{"compound": "InGa2SbAs2 (11-20) surface", "space_group": "P3m1, No. 156", "system": "8.6 Å thick film", "method": "PBE", "nearest-neighbor distance averaged over all atoms [Å]": 2.538, "slab thickness between the outermost nuclei [Å]": 7.258, "shortest nearest-neighbor distance [Å]": 2.457}
{"compound": "TiPdZn2 (110) surface", "space_group": "P4/mmm, No. 123", "system": "4.2 Å thick film", "method": "PBEsol", "nearest-neighbor distance averaged over all atoms [Å]": 2.606, "slab thickness between the outermost nuclei [Å]": 2.365, "shortest nearest-neighbor distance [Å]": 2.576}
{"compound": "Ru2Pt (001) surface", "space_group": "Immm, No. 71", "system": "12.4 Å thick film", "method": "PBE", "nearest-neighbor distance averaged over all atoms [Å]": 2.646, "slab thickness between the outermost nuclei [Å]": 10.66, "shortest nearest-neighbor distance [Å]": 2.621}
{"compound": "wurtzite-derived magnesium germanium nitride (100) surface", "system": "11.0 Å thick film", "method": "PBEsol", "nearest-neighbor distance averaged over all atoms [Å]": 1.867, "slab thickness between the outermost nuclei [Å]": 9.365, "shortest nearest-neighbor distance [Å]": 1.757}
{"compound": "Cd3SSeTe (100) surface", "space_group": "Imm2, No. 44", "system": "6.6 Å thick film", "method": "PBE", "nearest-neighbor distance averaged over all atoms [Å]": 2.623, "slab thickness between the outermost nuclei [Å]": 5.094, "shortest nearest-neighbor distance [Å]": 2.531}
{"compound": "CoAl6 (010) surface", "space_group": "Immm, No. 71", "system": "5.6 Å thick film", "method": "PBE", "nearest-neighbor distance averaged over all atoms [Å]": 2.569, "slab thickness between the outermost nuclei [Å]": 4.293, "shortest nearest-neighbor distance [Å]": 2.415}
{"compound": "TiCrCN", "space_group": "R3m", "system": "(11-20) surface, 4.4 Å film", "method": "PBEsol", "remark": "not the ground state", "nearest-neighbor distance averaged over all atoms [Å]": 1.944, "slab thickness between the outermost nuclei [Å]": 3.127, "shortest nearest-neighbor distance [Å]": 1.863}
{"compound": "NbMoAs4 (100) surface", "space_group": "C2/m, No. 12", "system": "12.6 Å thick film", "method": "PBE", "nearest-neighbor distance averaged over all atoms [Å]": 2.712, "slab thickness between the outermost nuclei [Å]": 11.36, "shortest nearest-neighbor distance [Å]": 2.663}
{"compound": "NiFe (110) surface", "space_group": "P4/nmm, No. 129", "system": "7.0 Å thick film", "method": "PBE", "nearest-neighbor distance averaged over all atoms [Å]": 2.462, "slab thickness between the outermost nuclei [Å]": 5.295, "shortest nearest-neighbor distance [Å]": 2.443}
{"compound": "scandium monophosphide", "system": "slab model of the (001) surface, ~11 Å thick, outermost Sc replaced by Y", "method": "PBE", "nearest-neighbor distance averaged over all atoms [Å]": 2.653, "out-of-plane distance between the outermost atoms [Å]": 8.341, "distance from a substituted site to the nearest host atom in the film [Å]": 2.659}
{"compound": "NaNbO3", "space_group": "R3c", "system": "(11-20) surface, 8.2 Å film", "method": "PBEsol", "nearest-neighbor distance averaged over all atoms [Å]": 1.946, "slab thickness between the outermost nuclei [Å]": 8.858, "shortest nearest-neighbor distance [Å]": 1.736}
{"compound": "gallium(III) phosphate (100) surface", "space_group": "I-4, No. 82", "system": "7.5 Å thick film", "method": "PBE", "nearest-neighbor distance averaged over all atoms [Å]": 1.596, "slab thickness between the outermost nuclei [Å]": 6.872, "shortest nearest-neighbor distance [Å]": 1.465}